Calculated properties

Task: estimate the ωB97M-V/C-PCM//B3LYP-D4 with no outer waters and a literature proton hydration energy result for [Ba(C5H7O2)(H2O)7]⁺ + H2O ⇌ [Ba(C5H7O2)(OH)(H2O)7] + H⁺ (aq) (ligand, in any protonation state: acetylacetonate) (remark: the same calculation in ωB97M-V/SMD missed its lab check).
Answer: acidity constant pK_a at 25 °C 13.9

Task: estimate the PBE0-D3(BJ)/SMD//B3LYP-D4 with no outer waters and a literature proton hydration energy result for the solution-phase equilibrium [Cd(C6H5O2)(H2O)4]⁺ ⇄ [Cd(C6H4O2)(H2O)3] + H⁺ + H2O (solvent: water) (ligand, in any protonation state: catecholate) (remark: the same calculation in ωB97M-V/SMD missed its lab check; the method's mean absolute error on like measurements is 4.1 log units).
Answer: acidity constant pK_a at 25 °C 9.0

Q: What does PBE0-D3(BJ)/SMD//B3LYP-D4 with 12 explicit outer waters give for the solution-phase equilibrium [Sr(C2H7O7P2)(H2O)6]⁺ ⇄ [Sr(C2H6O7P2)(H2O)5] + H⁺ + H2O (solvent: water) (ligand, in any protonation state: 1-hydroxyethane-1,1-diphosphonate) (remark: the same calculation in ωB97M-V/SMD missed its lab check; the method's mean absolute error on like measurements is 2.2 log units)?
A: The acidity constant pK_a at 25 °C is 1.0.

Task: estimate the r²SCAN-D4/SMD//B3LYP-D4 with no outer waters and a literature proton hydration energy result for the ionization of [Ca(C4H4O6)(H2O)5] in water to its conjugate base [Ca(C4H4O6)(OH)(H2O)4]⁻ and H⁺ (ligand, in any protonation state: L-tartrate) (remark: the same calculation in ωB97M-V/SMD missed its lab check; the method's mean absolute error on like measurements is 4.0 log units).
Answer: acidity constant pK_a at 25 °C 15.7

Q: What does LC-ωPBE-D3(BJ)/SMD//B3LYP-D4 with no outer waters and a literature proton hydration energy give for the conversion of aqueous [Ce(C2H4O2)(OH)(H2O)7]³⁺ into [Ce(C2H3O2)(OH)(H2O)6]²⁺, H2O and H⁺ (ligand, in any protonation state: acetate) (remark: the same calculation in ωB97M-V/SMD missed its lab check; the method's mean absolute error on like measurements is 4.1 log units)?
A: The acidity constant pK_a at 25 °C is -6.4.

Task: estimate the r²SCAN-D4/SMD//B3LYP-D4 with no outer waters and a literature proton hydration energy result for the aqueous equilibrium [Ce(C2HO4)(H2O)8]³⁺ ⇌ [Ce(C2O4)(H2O)6]²⁺ + 2 H2O + H⁺ (ligand, in any protonation state: oxalate) (remark: the same calculation in ωB97M-V/SMD missed its lab check; the method's mean absolute error on like measurements is 4.0 log units).
Answer: acidity constant pK_a at 25 °C -12.5

Q: What does DLPNO-CCSD(T)/CBS//B3LYP-D4 plus ωB97M-V/SMD solvation with no outer waters and a literature proton hydration energy give for the solution-phase equilibrium [Sn(HSO4)(H2O)4]⁺ ⇄ [Sn(SO4)(H2O)3] + H⁺ + H2O (solvent: water) (ligand, in any protonation state: sulfate) (remark: the same calculation in ωB97M-V/SMD missed its lab check; the method's mean absolute error on like measurements is 4.4 log units)?
A: The acidity constant pK_a at 25 °C is -7.2.

Q: What does r²SCAN-D4/SMD//B3LYP-D4 with 12 explicit outer waters give for the aqueous deprotonation reaction [Au(C3H4N2)(H2O)]⁺ → [Au(C3H4N2)(OH)] + H⁺ (ligand, in any protonation state: pyrazole) (remark: the same calculation in ωB97M-V/SMD missed its lab check; the method's mean absolute error on like measurements is 2.6 log units)?
A: The acidity constant pK_a at 25 °C is 4.0.

Task: estimate the PBE0-D3(BJ)/SMD//B3LYP-D4 with no outer waters and a literature proton hydration energy result for the aqueous equilibrium [Co(H3SiO4)(H2O)5]²⁺ ⇌ [Co(H3SiO4)(OH)(H2O)4]⁺ + H⁺ (ligand, in any protonation state: silicate) (remark: the same calculation in ωB97M-V/SMD missed its lab check; the method's mean absolute error on like measurements is 4.1 log units).
Answer: acidity constant pK_a at 25 °C -0.2

Q: What does ωB97M-V/SMD//B3LYP-D4 with 12 explicit outer waters give for the aqueous deprotonation reaction [Ce(C6H5O7)(H2O)5]⁺ → [Ce(C6H5O7)(OH)(H2O)4] + H⁺ (ligand, in any protonation state: citrate) (remark: this method missed its lab check; the method's mean absolute error on like measurements is 1.6 log units)?
A: The acidity constant pK_a at 25 °C is 8.1 and the standard molar Gibbs energy of reaction at 25 °C is 46.2 kJ/mol.

Task: estimate the ωB97M-V/C-PCM//B3LYP-D4 with no outer waters and a literature proton hydration energy result for the aqueous equilibrium [Hg(C6H5N3)(H2O)5]²⁺ ⇌ [Hg(C6H5N3)(OH)(H2O)2]⁺ + 2 H2O + H⁺ (ligand, in any protonation state: benzotriazole) (remark: the same calculation in ωB97M-V/SMD missed its lab check).
Answer: acidity constant pK_a at 25 °C -4.7

Task: estimate the ωB97M-V/SMD//B3LYP-D4 with no outer waters and a literature proton hydration energy result for the aqueous deprotonation reaction [Sc(C2O4)(H2O)5]⁺ → [Sc(C2O4)(OH)(H2O)4] + H⁺ (ligand, in any protonation state: oxalate) (remark: this method missed its lab check; the method's mean absolute error on like measurements is 4.1 log units).
Answer: acidity constant pK_a at 25 °C 2.5 and standard molar Gibbs energy of reaction at 25 °C 14.2 kJ/mol